* tetragonal Ru₂Ir₉Co in P4/mmm, tetragonal, biaxially strained by +1% in the (100) plane: r²SCAN (remark: doubtful) net spin moment 0.18 μ_B/atom
* Cs2LiInCl6 in Fm-3m: PBEsol lattice parameter a 10.21 angstrom, ρ_calc 3.741 g/cm3, mean NN distance 2.746 angstrom
* trigonal Hf₂Ni₃CuAl₂ in P3m1, trigonal, at 9 GPa: r²SCAN calculated band gap Eg 0.00 eV
* InGa7Te2Se6 in P3m1, +1.6% biaxial strain in the (0001) plane: r2SCAN+D3(BJ) elastic strain energy 4.159 meV/atom, ⟨σ∥⟩ (tension positive) 1.642 GPa
* trigonal VPtSe₂Te₂ in P3̄m1, trigonal: rVV10 bulk elastic modulus 46 GPa
* V3MnGa2C2 in P-3m1, P-3m1 order with 0% unlike pairs: PBEsol average DOS within approximately ±0.4 eV of the Fermi level 0.572 states/eV per atom, degree of spin polarisation around EF -1.57 %, maximum local spin moment 2.122 Bohr magnetons, relative energy vs. P3m1 ordering -9.704 meV/atom
* tetragonal AsH₄Br in P4/nmm, tetragonal, at the lattice parameters of PH₄Br: rev-vdW-DF2 electron band mass 0.58 m_e
* rhombohedral Pb₃CdSe₂Te₂ in R3̄m, rhombohedral: GFN1-xTB (tight binding) volume per atom 27.7 A^3/atom
* orthorhombic CCl₂F₃I in Cmce, orthorhombic: MS0 (remark: doubtful: it includes the strain energy of another functional's geometry) formation enthalpy -0.88 eV atom⁻¹
* hexagonal lithium zinc arsenide in P6₃mc, hexagonal: WC formation enthalpy -0.49 eV atom⁻¹
* RuAu4Cu3 in Pmmm: PET-OMat-S (machine-learned potential) lowest zone-center optical phonon frequency (negative if imaginary) -33.12 1/cm
* Co2Pd5Ni5 in C2/m: PBEsol+DMFT largest long-lived d-shell local moment in the paramagnetic state 1.725 Bohr magnetons, max. d-shell μ_inst 1.930 Bohr magnetons
* RuNi2Pt2Pd in P4/mmm, +2% biaxial strain in the (001) plane: WC net spin moment 0.22 μ_B/atom
* tetragonal HfMnGa in I4mm, tetragonal: r²SCAN (remark: doubtful: so small a gap may close between the k-points) calculated band gap Eg 0.02 eV
* trigonal SnY₄S₇ in P3̄m1, trigonal, at 1 GPa: LDA calculated Eg^dir 1.354 eV
* tetragonal SmAg₂Ge₂ in I4/mmm, tetragonal: r²SCAN net spin moment 1.14 μ_B/atom